DFT results

crystal  system  method  remark  binding energy (positive if bound) relative to 2 separate atoms of interstitial H 7.0 Å into the 4H-SiC (Fermi level at mid-gap of 4H-SiC) [eV]
Si vacancy with added 2 H near the interface of SiO2 on the polar faces of 4H-SiC  0.7 Å into the 4H-SiC from interface 1, the Si face, (0001), of 4H-SiC against SiO2  r2SCAN  one site in one model; the defect moves or rebonds away from this site; includes a wider rearrangement of the stack; not checked against measurements  7.31